Computed values

compound, symmetry, case, theory, computed band gap [eV]
ordered W₀.₇₅Mo₀.₂₅Se₁.₂₅Te₀.₇₅, Pm, +3.6% shear strain between [010] and [001], GGA-PBE, 0.72